Calculated properties

r2SCAN run on Si diffusion along the Σ3 (111)[1-10] symmetric tilt grain boundary in bcc Mo (remark: this method missed its lab check) finished: Ea along [1-10], with any defect formation energy included = 1.97 eV, Ea along [11-2], with any defect formation energy included = 1.97 eV, activation energy difference relative to bulk diffusion, along the easiest direction = -2.27 eV, segregation-corrected activation energy difference, Qgb + E_seg − Q_bulk (easiest direction) = -3.23 eV
PBEsol run on O diffusion along the Σ11 (332)[1-10] symmetric tilt grain boundary in fcc Cu (remark: the same calculation in r2SCAN missed its lab check) finished: Ea along [1-10], with any defect formation energy included = 0.29 eV, Ea along [11-3], with any defect formation energy included = 1.28 eV, activation energy difference relative to bulk diffusion, along the easiest direction = -0.28 eV, segregation-corrected activation energy difference, Qgb + E_seg − Q_bulk (easiest direction) = -1.34 eV
RPBE run on S diffusion along the Σ5 (210)[001] symmetric tilt grain boundary in fcc Rh (remark: the same calculation in r2SCAN missed its lab check) finished: Ea along [001], with any defect formation energy included = 1.04 eV, Ea along [1-20], with any defect formation energy included = 1.36 eV, activation energy difference relative to bulk diffusion, along the easiest direction = -1.04 eV, segregation-corrected activation energy difference, Qgb + E_seg − Q_bulk (easiest direction) = -2.69 eV
PBEsol run on Pt migration in bulk fcc Ir (remark: the same calculation in r2SCAN missed its lab check) finished: overall diffusion activation energy (migration plus any defect formation) = 4.53 eV
PBEsol run on C diffusion along the (11-21)[1-100] symmetric tilt grain boundary in hcp Ru (remark: the same calculation in r2SCAN missed its lab check) finished: Ea along [1-100], with any defect formation energy included = 1.23 eV, Ea along [11-2-6], with any defect formation energy included = 1.23 eV, activation energy difference relative to bulk diffusion, along the easiest direction = -0.35 eV, segregation-corrected activation energy difference, Qgb + E_seg − Q_bulk (easiest direction) = -0.68 eV